BaCa2MgPd (space group P4/mmm); r2SCAN; net spin moment: 0.16 Bohr magnetons per atom
Ni2GeSe3 (space group P-3m1); r²SCAN+rVV10; net spin moment: 0.00 Bohr magnetons per atom
F3 O2 Ru2 (space group C2/c); r2SCAN; net spin moment: 0.00 Bohr magnetons per atom
Br6 Mn1 Rb4 (space group R-3c); r²SCAN+U+rVV10; net spin moment: 0.00 Bohr magnetons per atom
Ba1 Ni1 (space group P63/mmc); r²SCAN+rVV10; net spin moment: 0.00 Bohr magnetons per atom
Ga3 Y5 (space group P63/mcm); r2SCAN; net spin moment: 0.11 Bohr magnetons per atom
C4H12N2O10P2V2 (space group P21/c); r²SCAN+U+rVV10; net spin moment: 0.00 Bohr magnetons per atom
neptunium(VI) oxide (NpO3) (space group I4/mcm); r2SCAN; net spin moment: 0.00 Bohr magnetons per atom
Ba3 Fe2 Mg1 O9 (space group P-3m1); r²SCAN+U; net spin moment: 0.42 Bohr magnetons per atom
Rb2BaPaSe4 (space group P2/m); r²SCAN+rVV10; net spin moment: 0.00 Bohr magnetons per atom
V3RuRh4 (space group Amm2); r2SCAN; net spin moment: 0.00 Bohr magnetons per atom
Fe1 P2 W1 (space group P63/mmc); r2SCAN; net spin moment: 0.00 Bohr magnetons per atom